First-principles data

monoclinic Mg₂ZnCdO₄ in C2/m, No. 12 by DFT-r2SCAN -> absorption edge at α = 10 μm⁻¹ 3.868 eV, reflectance at 589 nm 11.27 %, index of refraction at 589 nm 2.010, Im(ñ) at 589 nm 0.000, index of refraction at 193 nm 2.075, Im(ñ) at 193 nm 0.615
CdZnGeO4 in P2/m by DFT-HSE06 -> absorption edge at α = 10 μm⁻¹ 4.315 eV, reflectance at 589 nm 11.42 %, index of refraction at 589 nm 2.021, Im(ñ) at 589 nm 0.000, index of refraction at 193 nm 2.158, Im(ñ) at 193 nm 0.435
tetragonal GeO (germanous oxide) in P4/nmm, No. 129 by DFT-r2SCAN -> absorption edge at α = 10 μm⁻¹ 2.931 eV, reflectance at 589 nm 24.31 %, index of refraction at 589 nm 2.945, Im(ñ) at 589 nm 0.000, index of refraction at 193 nm 2.288, Im(ñ) at 193 nm 1.657; vs experiment: GeO (amorphous): refractive index 1.78
tetragonal Be₄MgTe₅ in I4̄m2, No. 119 by PBEsol0 -> absorption edge at α = 10 μm⁻¹ 4.786 eV, reflectance at 589 nm 18.73 %, index of refraction at 589 nm 2.526, Im(ñ) at 589 nm 0.000, index of refraction at 193 nm 3.550, Im(ñ) at 193 nm 2.964